First-principles data

r²SCAN run on orthorhombic Ir3TaO8 [Immm] finished: bulk modulus = 283 GPa
r²SCAN run on tetragonal BaTeO2(SO4) [P-421m] finished: computed least direct gap = 3.87 eV
r2SCAN+U run on Mn2GeWO6 [P1] finished: net moment = 0.00 μB per atom
r²SCAN run on trigonal TiNb2O6(10-10) slab [P321] finished: work function = 4.23 eV
r2SCAN+rVV10 run on trigonal MnHf3Te4 [P-3m1] finished: volume = 27.8 Å³ per atom
r²SCAN run on orthorhombic Nb3Mn3ZnSi2(010) slab [Pnma] finished: surface energy = 2.29 J/m²
r²SCAN run on CrV2O7 [C2/c] finished: computed band gap = 0.00 eV
r²SCAN run on tetragonal Co2NiGa4 [I4/mmm] finished: volume = 13.1 Å³ per atom
r²SCAN run on K3Tl2Sn4 [Immm] finished: net moment = 0.00 μB per atom
PBEsol+DMFT at 600 K with a fixed double counting, paramagnetic run on TiNbFe2 [Fm-3m], double counting: fixed, bands: pbesol, kelvin: 600 finished: paramagnet's gap by DMFT = 0.0 eV, mass enhancement by DMFT = 1.71, electronic heat capacity coefficient γ by DMFT, per formula unit = 22.4 mJ/(mol K²), paramagnet's largest lasting local moment along one axis by DMFT = 0.52 μB, largest instantaneous local moment along one axis by DMFT = 1.76 μB
r²SCAN run on LaGa3O6 [Pna21] finished: net moment = 0.00 μB per atom
r²SCAN run on tetragonal Mn3Ir [I4/mmm] finished: largest atomic moment = 3.75 μB, magnetisation = 0.00 T, size of the spin polarisation at Fermi level = 0.00 %, lead of parallel spins over the best other order = -278 meV per magnetic atom [expt.: Mn3Ir (L12 (AuCu3 type), Pm-3m): ordered moment = 2.6 μB (for Mn)]